Compound	Case	Theory	Remark	net Bader charge of the arsenic atom under attack [e]	AIM charge on the departing arsenic atom [e]	Bader effective charge of the attacking H atom from the molecule [e]	Bader charge on the transferred H atom [e]
amorphous-phase As2Se3	reaction As-As + H2 → As-H + H-As of one molecule with one As-As bond, at one 2.54 Å bond picked for a low transition state, with the attacked As bonded to 2 Se and 1 As, and the leaving As to 2 Se and 1 As at angles of 84° and 99° to the bond, at the transition state	r2SCAN+rVV10	a learned potential made the glass; other bonds change too; the gap nearly closes, so one determinant may be unreliable	0.40	0.36	-0.04	-0.01